First-principles data

With scalar-relativistic MP2, we obtain for the Ge–Tc pair (neutral atoms, isolated) (different orbitals for different spins, lowest state found) (remark: unlike r2SCAN's) a net number of unpaired spins (1.8 Å apart) of 1.
With ωB97M-V//r2SCAN+rVV10, we obtain for tricarbonyl(trimethylenemethane)ruthenium adsorbed on a full inhibitor layer of acetic acid (bound by AcOH + OH* → C2H3O2* + H2O; 3.9 per nm²), less one molecule per cell, on amorphous Ta₂O₅ surface with an OH density of 4.7 nm⁻² (1.27 nm² supercell) (remark: not checked against measurements; one patch of a glass that a learned potential made; the slab has a lower form) a molecular adsorption energy (negative if bound) of -1.21 eV.
With r2SCAN+rVV10, we obtain for a surface O atom (bonded to Ga, and to Ta of the adsorbate; 0.2 Å below the adsorbate-free surface's top heavy atom) beside intact adsorbed TaCl5 on clean surface of InGaZnO₄ in the amorphous phase (areal coverage of 0.86 per square nanometer) (remark: one small patch, and a learned potential made the glass; partly dissociated, with a bond stretched by over 18%; a bond of the surface opens) a bond length O-Ga of 1.82 Å and a bond length O-Ta (to the adsorbate) of 1.83 Å.
With G0W0 from r2SCAN + r2SCAN relaxation energies, we obtain for a H-on-As substitution (H_As) in zinc-blende AlAs (space group F4̄3m) (remark: not converged with the cell's size; not checked against measurements) a transition level above valence band (+2/0) of 1.03 eV.